Compound, Symmetry, System, Theory, Remark, Result
reaction SiH3SiH* → SiH3* + SiH* on Si/Ti-terminated C54-TiSi2(131) (axes a < b < c), -, -, r²SCAN+rVV10//rev-vdW-DF2, the same calculation in rev-vdW-DF2 missed its lab check; an adsorbate has partly split, activation energy (E_a) relative to the adsorbed reactant state 0.09 eV
*SiClI2 → *SiClI + *I on NbSi2(10-12) (Si-terminated), -, -, RPBE//rev-vdW-DF2, -, activation energy (E_a) relative to the adsorbed reactant state 0.10 eV
orthorhombic Re3B, Cmcm, "r2SCAN structure, axes a < c < b", PBEsol + Boltzmann transport with a constant mean free path, the same calculation in r2SCAN missed its lab check; so anisotropic that a polycrystal's value can lie far from the mean, "effective carrier density derived from the magnitude of the averaged Hall coefficient at 295 K 5.28 ×10²² cm⁻³; μ_Hall/ℓ (T = 295 K, MFP ℓ in nm) 1.27 cm² V⁻¹ s⁻¹"
the reaction SiH2N(CH3)2* → SiHN(CH3)2* + H* on Mo(111), -, -, harmonic transition-state theory on rev-vdW-DF2, this method missed its lab check on barriers, "log10(k_f/s⁻¹) at 200 °C 10.9; log10(k_f/s⁻¹) at 300 °C 11.4; log10(k_f/s⁻¹) at 400 °C 11.7; log10 k_b (s⁻¹ per site, unit coverages) at 300 °C 9.1"
a-Al2O3 with a surface OH coverage of 7.2 per nm², -, "reaction C5H15N2OSi* + H* → C5H16N2OSi at a full inhibitor layer of tris(dimethylamino)(methyl)silane (bound by SiMe(NMe2)3 + H* → SiC5H15N2* + C2H7N; 1.8 per nm²), 1.11 nm² cell", r²SCAN+rVV10, one patch of a glass that a learned potential made; the slab has a lower form, d_TS(H–O) of the bond formed in the reaction 1.16 angstrom; d_TS(O–H) of the bond cleaved in the reaction 1.28 angstrom; d_TS(O–Al) of the bond cleaved in the reaction 1.94 angstrom; lower bound on the imaginary frequency of the transition state 734 cm^-1; ΔZPE‡ -0.13 eV
α-PdCl2(110), -, "reaction Pd* + 2 Cl* + NH3(g) → Pd vacancy + PdCl2(NH3)(g) at a top Pd atom (originally bonded to 4 Cl), 1.55 nm² cell", HSE06-D3(BJ)//r²SCAN+rVV10, not checked against measurements, net reaction energy per atom removed 3.84 eV
β-Si3N4, P63/m, "interstitial Si, charge -1, spin 1/2, about Cs symmetry, nucleus: N with 3 Si at 1.74 to 1.76 Å, 2.89 Å from the atom with the most spin", DD-PBE0 on HSE06 geometries, -, ¹⁴N isotropic hyperfine coupling constant -1.12 MHz; b(¹⁴N) in A∥ = a + 2b -0.17 MHz; ¹⁴N quadrupole coupling constant e²qQ/h -2.74 MHz; N↑ − N↓ in the atom's Voronoi cell -0.003 electrons
Sc-doped polar orthorhombic Hf0.5Zr0.5O2 (Pca2₁) with Sc on 6.25% of cation sites and charge-compensating vacancies on 1.56% of O sites, -, "(001) film at -1% biaxial strain, one quasi-random Hf15Zr15Sc2O63 cell, uniform polarization reversal with the polar and spacer layers swapping roles", r²SCAN, the same calculation in r2SCAN+rVV10 missed its lab check; real films switch at far lower fields, "theoretical intrinsic coercivity from the steepest slope of the polarization-reversal path, forward 11.8 MV/cm; intrinsic switching field from the maximum slope of the energy path, backward 11.1 MV/cm"
orthorhombic Rh3YSi2, Imma, "r2SCAN structure, axes c < a < b", HSE06, -, ballistic conductance per unit area across the (111) plane 0.176 ×10¹⁵ S/m²
gas-phase dissociative electron attachment e⁻ + PH2(SMe) → PH(SMe)⁻ + H, -, -, ωB97M-V//ωB97X-D3(BJ), not checked against measurements, thermodynamic threshold (T = 0 K) 1.85 eV
InGaZnO4 in a low-density amorphous state at 5.53 g/cm³, -, "O atom (bonded to 2 Ga and 1 Zn; 2.78 Å from the defect) at an O vacancy holding one H (charge -1; as H on metal; the missing O was bonded to 1 In, 2 Ga and 1 Zn; nearest metals Ga at 1.8 Å, In at 2.5 Å, Ga at 2.5 Å, Zn at 2.7 Å and Zn at 2.9 Å)", LAK on r²SCAN geometries, "such values missed their lab check; a learned potential made the glass; it may ionize in a larger cell; metals trap two of the electrons, and in HSE06 such forms are almost never as stable as charge +1; includes a lasting rearrangement of the glass", ¹⁷O quadrupole coupling C_Q (eQV_zz/h) 4.68 MHz
Ru(EtCp)(dmpd) adsorbed on Ru(0001), -, "dmpd: 2,4-dimethylpentadienyl", rev-vdW-DF2, "an adsorbed state has a lower form, perhaps behind a barrier", adsorption-induced change in zero-point energy -0.1 eV; Bader net charge Q_ads 0.10 e; work function change upon adsorption at one adsorbate per 1.59 nm² -1.54 eV; highest unscaled harmonic adsorbate frequency ω_max 3145 cm^-1
the gas-phase dissociative electron attachment e⁻ + Sn(OEt) → Sn + OEt⁻, -, -, B2GP-PLYP-D3(BJ)//ωB97X-D3(BJ), not checked against measurements; an atom's spin-orbit lowering may be too small, thermodynamic threshold (T = 0 K) 1.60 eV
SiCl3/CoSi2(110) with mixed Co/Si termination, -, -, rev-vdW-DF2, this method missed its lab check, E_f [HCl(g)/SiH4(g)/H2(g) reference] -3.46 eV
baddeleyite-type hafnium(IV) oxide, -, "Li dopant on a Hf site (Li_Hf), net spin 3 μB at charge +2 and 2 μB at charge +1", DD-r²SCAN, the same atoms are lower as another defect; the spin is unsure; from an extrapolated curve; such values missed their lab check, Franck–Condon relaxation energy in charge state +2 after a vertical transition from charge state +1 1.09 eV; Huang–Rhys factor S for relaxation in charge state +2 from the geometry of charge state +1 34
Ti2Rh, I4/mmm, r2SCAN structure, LAK + Boltzmann transport with a constant mean free path, not checked against measurements, "relative resistivity change in a transverse magnetic field (orbital effect, averaged over three axes, B times mean free path of 100 T nm) 0.43 %; relative resistivity change in a transverse magnetic field (orbital effect, averaged over three axes, B times mean free path of 1000 T nm) 19 %; orbital contribution to the longitudinal magnetoresistance at Bλ = 100 T nm, averaged over x, y and z 0.22 %; orbital contribution to the longitudinal magnetoresistance at Bλ = 1000 T nm, averaged over x, y and z 11 %"
amorphous In-Ga-Zn oxide (In:Ga:Zn = 2:1:2), -, "O atom (bonded to 1 Ga and 3 Zn; 2.84 Å from the defect) at an O vacancy (charge 0; the missing O was bonded to 1 In, 1 Ga and 2 Zn; nearest metals Zn at 1.6 Å, Ga at 1.8 Å, Zn at 1.8 Å, In at 2.9 Å and Zn at 3.4 Å)", r²SCAN, such values missed their lab check; a learned potential made the glass, ¹⁷O quadrupole coupling C_Q (eQV_zz/h) -3.01 MHz; electric field gradient asymmetry parameter 0.64
amorphous 1:3:6 indium-gallium-zinc oxide, -, "21 Ga atoms, defect-free, quenched sample 3", HSE06 on r²SCAN geometries, such values missed their lab check; a learned potential made the glass, average magnitude of the ⁷¹Ga quadrupole coupling constant C_Q over all Ga atoms 15.0 MHz; average absolute nuclear quadrupole coupling constant (C_Q) of ⁷¹Ga for the 19 sites with 4-fold oxygen coordination 15.8 MHz
a free-standing (110) film of 4 cation layers cut from rutile (P42/mnm) TiO2, -, "at +2% biaxial strain, bare", r²SCAN+rVV10, not checked against measurements, "cation layer 1–2 spacing (surface layer = 1, avg. of both sides) 3.237 angstrom; cation layer 2–3 spacing (surface layer = 1, avg. of both sides) 3.286 angstrom"
the gas-phase reaction Hf(N(CH3)2)4 → HfH(N(CH3)2)3 + CH3NCH2, -, -, r²SCAN+rVV10//PBE0-D3(BJ), the same calculation in ωB97M-V missed its lab check on main-group barriers; the saddle lies below the separated products, "ΔH‡(298 K), single step 169.7 kJ mol⁻¹"
pair of neutral Al and Bi atoms in vacuum, -, "lowest electronic state found, positive if the Bi end is positive", scalar-relativistic r²SCAN, -, μ at 0.6 Å separation 1.41 D; μ at 0.7 Å separation 0.12 D; μ at 0.8 Å separation -0.31 D; μ at 0.9 Å separation 0.02 D; μ at 1 Å separation -0.06 D; μ at 1.1 Å separation -0.23 D
"Si(NH2)3-NH2 + N(CH3)4⁺/OH⁻ reaction in water (Si–N cleavage, silicon nitride cluster model)", -, "3 further explicit waters, etchant at 1 mol/L, its parts already together, associative path", PBE0-D3(BJ)/SMD//B3LYP-D4, this method missed its lab check; ωB97M-V's Si-N barriers are far below those from measured etch rates, "free energy of activation ΔG_act (25 °C, max. rise from reactants or any prior minimum) 68.1 kJ mol⁻¹; log10 of the per-bond transition state theory rate in s⁻¹ at 25 °C with 1 M preformed etchant complex 0.9"
the reaction cyclo[CH(SiCl2)CHCHCHCH]* → cyclo[CH(SiCl)CHCHCHCH]* + Cl* on Si-terminated TiSi(210) (axes b < c < a), -, -, rev-vdW-DF2, -, "length of the breaking Si-Cl bond in the transition state 3.01 angstrom; absolute value of the transition-state imaginary frequency, frozen slab 61 cm^-1; net charge on the adsorbate at the saddle point (Bader partitioning) -0.93 e; ZPE correction to the forward barrier -0.01 eV"
gaseous W(OH)2Cl2, -, -, r²SCAN-D4//ωB97X-D3(BJ), strong spin-orbit coupling is left out, spin-state splitting (singlet minus triplet) 26.5 kJ mol⁻¹